compound  system  theory  remark  result
amorphous Al2O3 bearing 7.2 OH groups per square nanometer  I atom (bonded to Hf, and to Al of the surface) of intact adsorbed HfI4, 0.90 nm⁻² coverage  HSE06 ΔSCF on r2SCAN+rVV10 geometries  not checked against measurements; one small patch, and a learned potential made the glass; the surface is metastable, as it has a lower form; a bond of the surface opens  I 3d5/2 binding energy shift relative to I bonded to Hf in gas-phase HfI4 -2.35 eV
Ru(0001) surface with a monolayer of hydrogen adsorbed at fcc hollow sites  I atom (in I3Si; bonded to Si; one of 3 alike) of reacted SiI4 (split into I3Si (on Ru) and I (on Ru)), 0.99 nm⁻² coverage  r2SCAN ΔSCF on r2SCAN+rVV10 geometries  not checked against measurements; other products may be lower  I 3d5/2 XPS chemical shift referenced to I bonded to Si in the free SiI4 molecule after addition of the adsorbate-free surface's work function -2.29 eV; initial-state contribution to the I 3d5/2 core-level shift relative to I bonded to Si in gas-phase SiI4, with the work function of the adsorbate-free surface added -0.34 eV; final-state relaxation contribution to the I 3d5/2 chemical shift from iodine bonded to silicon in the free SiI4 molecule, vacuum-referenced by adding the adsorbate-free surface's work function -1.95 eV